DFT results

[r2SCAN+rVV10] W (110), bare, trimethylaluminium adsorbed on a full inhibitor layer of aniline (bound by aniline → C6H6N* + ½ H2; 2.0 per nm²), simulation cell cross-section 1.48 nm²: shortest distance from the molecule's Al to the surface's W = 2.75 Å, height of the precursor's Al above the undisturbed layer's top heavy atom = -0.1 Å